## gaseous SbH2Ph, name: dihydrido(phenyl)antimony
CCSD(T)//ωB97X-D3(BJ) results
remark: not checked against measurements
adiabatic IP: 8.38 eV

## gaseous BFBr, name: bromofluoroboron
ωB97M-V//ωB97X-D3(BJ) results
adiabatic IP: 7.58 eV

## gaseous OsCp2, name: bis(cyclopentadienyl)osmium
r²SCAN-D4//ωB97X-D3(BJ) results
remark: not checked against measurements
adiabatic IP: 6.93 eV

## gaseous ZnMe(iPr), name: isopropyl(methyl)zinc
ωB97M-V//ωB97X-D3(BJ) results
remark: not checked against measurements
adiabatic IP: 8.04 eV

## gaseous Si(O)HMe, name: hydrido(methyl)oxosilicon
CCSD(T)//ωB97X-D3(BJ) results
remark: not checked against measurements; the ion is at best metastable
adiabatic IP: 10.04 eV

## gaseous CuCp(thf), name: (cyclopentadienyl)(tetrahydrofuran)copper
B2GP-PLYP-D3(BJ)//ωB97X-D3(BJ) results
remark: not checked against measurements; the double hybrid and the other functionals disagree
adiabatic IP: 7.13 eV

## gaseous TaCl4(NEt2), name: tetrachloro(diethylamido)tantalum
r²SCAN-D4//ωB97X-D3(BJ) results
remark: not checked against measurements; the ion is at best metastable
adiabatic IP: 8.10 eV

## gaseous GaPhCl, name: chloro(phenyl)gallium
ωB97M-V//ωB97X-D3(BJ) results
remark: not checked against measurements
adiabatic IP: 6.78 eV

## gaseous GaCl2(NHtBu), name: (tert-butylamido)dichlorogallium
r²SCAN-D4//ωB97X-D3(BJ) results
remark: not checked against measurements; the ion is at best metastable
adiabatic IP: 8.40 eV

## gaseous pyridazine
r²SCAN-D4//ωB97X-D3(BJ) results
adiabatic IP: 8.33 eV

## gaseous AuBr3, name: gold tribromide
r²SCAN-D4//ωB97X-D3(BJ) results
remark: not checked against measurements
adiabatic ionization potential with rearrangement of the cation: 9.25 eV
vertical first electron affinity: 3.89 eV
adiabatic electron affinity: 4.25 eV
E(neutral) − E(anion) at the anion's equilibrium geometry: 4.39 eV

## gaseous PtO(OH), name: hydroxooxoplatinum
ωB97M-V//ωB97X-D3(BJ) results
remark: not checked against measurements; unsure, as CCSD(T) disagrees; the double hybrid and the other functionals disagree
adiabatic IP: 9.95 eV